DFT results

We ran hybrid DFT (HSE06) on Ga2AlPAs2 (P3m1) and found that its calculated widest gap near the Fermi level is 1.683 eV and its calculated gap between filled and empty levels is 1.683 eV.

When Ru6Ga5Al (Pmmm) is calculated with DFT (r2SCAN), the density of states within about 0.4 eV of the Fermi level is 0.738 states/eV per atom.

When Al2PSb (R3m) is calculated with PET-OMAD-S+D3(BJ) (machine-learned potential), the volume is 23.7 Å³ per atom.

When the (10-10) face of Be2GaTi3 (P-3m1) (slab thickness = 14.6 Å) is calculated with DFT (PBE), the work function is 3.53 eV.

When the (100) face of InAl2P3 (Cmc21) (slab thickness = 17.9 Å) is calculated with rev-vdW-DF2 (remark: doubtful: it includes the strain energy of another functional's geometry), the surface energy is 0.97 J/m².

We ran DFT (LDA) on the (010) surface of In3P2As (Imm2) (18.9 Å film) and found that its ionization energy is 5.19 eV.

When Ge_Al in layered hexagonal aluminum nitride (1 out of 16) is calculated with DFT (PBE) (remark: doubtful: it includes the strain energy of another functional's geometry), the substitution energy is 4.91 eV.

When Li3AgPd2H4 (Amm2) is calculated with DFT (r2SCAN), the density is 5.592 g/cm³, the mean distance to the nearest neighbour is 1.809 Å, the lattice constant b is 4.425 Å, the lattice constant c is 10.53 Å, the mean distance from Li to its nearest neighbour is 2.038 Å and the mean distance from Ag to its nearest neighbour is 1.873 Å.